Task: estimate the HSE06 ΔSCF on r²SCAN+rVV10 geometries result for a Mo atom (in Cl2MoO2; bonded to 2 O and 2 Cl, and to Ge of the surface) of reacted MoO2Cl2 (inserted into a surface Ge-Ge bond) on (2×1)-reconstructed Ge(100) surface with each dimer atom capped by one H (at a coverage of 0.78/nm²) (remark: not checked against measurements; other products may be lower; less sure, as electrons probably drifted into a level that the hole pulls down; less sure for a transition metal in a compound).
Answer: Mo 3d5/2 core-level shift relative to Mo bonded to 2 O and 2 Cl in gas-phase MoO2Cl2 -4.14 eV